Simulation summary

single Mo adatom on Co(0001) with Ru in a quarter of its top layer by RPBE (remark: the added element's arrangement is assumed) → adatom–Co bond length (shortest) at the most stable site 2.25 Å, perpendicular height over the clean surface's highest atom, in the most favorable site 1.64 Å, Bader partial charge at the energetically preferred site 0.43 e, abs(μ<sub>spin</sub>) on the adatom (Hirshfeld, lowest site) 0.80 Bohr magnetons